## rhombohedral Ti4C3 in R-3m
r2SCAN results
real part of the relative permittivity at 633 nm: 6.2
imaginary part of the dielectric constant at a wavelength of 633 nm: 20

## cubic Sc6CSb2 in Fm-3m
r2SCAN results
real part of the relative permittivity at 633 nm: 3.3
imaginary part of the dielectric constant at a wavelength of 633 nm: 8.8

## Zr6TaIr5 in Cmmm
r2SCAN results
real part of the relative permittivity at 633 nm: -5.0
imaginary part of the dielectric constant at a wavelength of 633 nm: 26

## orthorhombic ScRuPtAl in Pmmm
r2SCAN results
real part of the relative permittivity at 633 nm: -0.60
imaginary part of the dielectric constant at a wavelength of 633 nm: 27